DFT (r2SCAN) gives orthorhombic KClO4 (perchlorate of potash) in Pnma, no. 62 a hole self-trapping energy of 1.069 eV and a depth of the in-gap state of the self-trapped hole of 2.60 eV.
DFT (r2SCAN) gives Cu2CdSiSeS3 in Cm (remark: no self-trapped carrier was found) a hole self-trapping energy of 0.00 eV.
r2SCAN+rVV10 predicts that MgCd3S4 in P-43m (remark: no self-trapped carrier was found) has a hole self-trapping energy of 0.00 eV.
DFT (r2SCAN) predicts that Cu2MgSiSeS3 in Pmn21 (remark: no self-trapped carrier was found) has a hole self-trapping energy of 0.00 eV.